Simulation summary

According to DFT-HSE06, amorphous Al50Si50 oxynitride with 27% N (remark: a learned potential made the glass) has a calculated Eg (with band tails) of 4.588 eV.